DFT results

amorphous HfO2 surface bearing 6.7 OH groups per nm², reaction O-H* + InMe3 → O-InMe2* + CH4 (InMe3 = trimethylindium) at a full inhibitor layer of (dimethylamino)trimethylsilane (bound by SiMe3(NMe2) + H* → SiC3H9* + C2H7N; 2.5 per nm²), 1.19 nm² cell
functional: rev-vdW-DF2//r2SCAN+rVV10
remark: not checked against measurements; one patch of a glass that a learned potential made
saddle-point energy relative to the isolated reactants: 0.12 eV
surface reaction barrier starting from the adsorbed state: 0.46 eV
ETS(inhibited) − ETS(uninhibited), each at its best site: 0.68 eV
reaction energy before product desorption, relative to the separated reactants: -0.75 eV
overall reaction energy, separated reactants to separated products: -1.56 eV

bare TiN(100), reaction [C4H7O2]* + MoCl5 → Cl* + [C4H7O2]MoCl4* at a full inhibitor layer of butanoic acid (bound by nPrCOOH → C4H7O2* + ½ H2; 5.6 per nm²), 1.78 nm² cell
functional: r2SCAN+rVV10
remark: not checked against measurements; from a constrained structure, not a true saddle
saddle-point energy relative to the isolated reactants: 1.69 eV

0.25 ML O(hcp)/Ru(0001) in the (2×2) phase, reaction [C6H6N]H* + Ru(EtCp)2 → [C6H6N]Ru(EtCp)* + EtCpH (Ru(EtCp)2 = bis(ethylcyclopentadienyl)ruthenium) at a full inhibitor layer of aniline (bound by aniline → C6H6N* + ½ H2; 4.0 per nm²), 1.76 nm² cell
functional: r2SCAN+rVV10
remark: not checked against measurements; from a constrained structure, not a true saddle
saddle-point energy relative to the isolated reactants: 4.75 eV
surface reaction barrier starting from the adsorbed state: 5.46 eV

W(110) surface covered by half a monolayer of oxygen on triply coordinated sites in a (2×1) pattern, reaction [C4H9S]* + Hf(NMe2)4 → NMe2* + [C4H9S]Hf(NMe2)3 (Hf(NMe2)4 = tetrakis(dimethylamido)hafnium) at a full inhibitor layer of butanethiol (bound by BuSH → C4H9S* + ½ H2; 5.3 per nm²), 1.70 nm² cell
functional: r2SCAN+rVV10
remark: not checked against measurements; an inhibitor lifts off the surface, over an unknown barrier; from a constrained structure, not a true saddle
saddle-point energy relative to the isolated reactants: 5.49 eV
surface reaction barrier starting from the adsorbed state: 6.13 eV

Cu(111) (clean surface), reaction [C6H6N]* + Ir(MeCp)(chd) → MeCp* + [C6H6N]Ir(chd) (Ir(MeCp)(chd) = (1,3-cyclohexadiene)(methylcyclopentadienyl)iridium) at a full inhibitor layer of aniline (bound by aniline → C6H6N* + ½ H2; 5.4 per nm²), 1.48 nm² cell
functional: rev-vdW-DF2//r2SCAN+rVV10
remark: not checked against measurements; a surface atom is drawn up, over an unknown barrier; an inhibitor lifts off the surface, over an unknown barrier; from a constrained structure, not a true saddle
saddle-point energy relative to the isolated reactants: 2.83 eV
surface reaction barrier starting from the adsorbed state: 3.28 eV

amorphous SiO2 surface bearing 4.1 OH groups per nm², reaction O-[C3H9Si]* + AlH3(NMe3) → O-AlH2(NMe3)* + [C3H9Si]H (AlH3(NMe3) = trihydrido(trimethylamine)aluminium) at a full inhibitor layer of (dimethylamino)trimethylsilane (bound by SiMe3(NMe2) + H* → SiC3H9* + C2H7N; 2.8 per nm²), 1.45 nm² cell
functional: r2SCAN+rVV10
remark: not checked against measurements; one patch of a glass that a learned potential made; the slab has a lower form
saddle-point energy relative to the isolated reactants: 0.57 eV
surface reaction barrier starting from the adsorbed state: 1.00 eV
reaction energy before product desorption, relative to the separated reactants: -0.50 eV
overall reaction energy, separated reactants to separated products: -0.50 eV